Calculated properties

| Crystal | Space group | Theory | Bandgap calculated with the HSE06 hybrid functional [eV] |
|---|---|---|---|
| orthorhombic Ti2VO5 | Cmcm | HSE | 0.00 |